trigonal Li2CeBr6 (#163) by HSE → calculated Eg 2.64 eV
hexagonal SrCaSi (#189) by r²SCAN → volume-normalized absorption cross section of a small nanosphere in water (400–700 nm) 17 μm²/μm³, volume-normalized absorption cross section of a small nanosphere in water (700–1350 nm) 1.9 μm²/μm³
trigonal Cs2LiRuBr6 (#164) by r2SCAN+rVV10 → band gap pressure coefficient -53.5 meV/GPa, calculated bandgap volume deformation potential αV 0.94 eV, calculated direct band gap deformation potential ∂Eg,dir/∂ln V 0.94 eV, d ln μ/d ln V of the magnetic moment μ 0.18, bulk modulus 17.5 GPa
K2SrPuF8 (I-4m2) by r²SCAN → local magnetic moment on Pu 3.61 Bohr magnetons